compound	symmetry	case	theory	remark	result
palladium tin sulfide (PdSnS)	#29	-	HSE06	-	theoretical least direct gap 0.61 eV; theoretical band gap with spin-orbit coupling 0.37 eV
Bi5IrLa3O24Sc7	#1	-	r2SCAN	-	formation energy -2.82 eV/atom
yttrium bismuth oxide (YBiO4)	#88	-	r2SCAN+rVV10	-	volume 13.1 Å³/atom
Ge2PSZr2(001)	#129	-	the study of adsorption in HSE06+D4 (starting from r2SCAN's structures)	-	adsorption energy of H by HSE06+D4 0.79 eV; adsorption energy of CO by HSE06+D4 -0.61 eV; adsorption energy of H less that of CO by HSE06+D4 1.40 eV
calcium magnesium tungsten oxide (CaMgW2O8)	#12	-	an estimate of Ce³⁺'s light (r2SCAN+U ΔSCF and a learned potential's force constants, scaled to measurement)	-	estimated energy of Ce³⁺'s 5d-4f emission 3.11 eV
CaF10O2Te2	#2	-	HSE06	-	theoretical least direct gap 5.07 eV; theoretical band gap with spin-orbit coupling 5.07 eV
MgNiIrIn	F-43m	(110) surface, no spin	PBEsol	-	work function 4.46 eV
Sr-Pt-Zn compound Sr5Pt2Zn5	#12	-	r2SCAN	-	bulk modulus 35 GPa
PrPt4Tl	I4/mmm	-	r2SCAN	-	bulk modulus 57 GPa
stannite-type Cu2GeHgS4	-	interstitial H	a hydrogen-like model (on r2SCAN's band mass)	a hydrogen-like estimate	defect's donor level, below the conduction-band bottom 0.01 eV; defect's deepest level, from the nearer band edge 0.01 eV
TaRu2Al2	I4/mmm	(001) surface, sites: 1	RPA, on RPBE's structures	-	adsorption energy of H in the RPA -0.55 eV; adsorption energy of CO in the RPA -1.16 eV; adsorption energy of H less that of CO in the RPA 0.61 eV
KMn2O12P3	#198	-	r2SCAN+U	-	density 3.29 g/cm³; energy above competing phases 21 meV/atom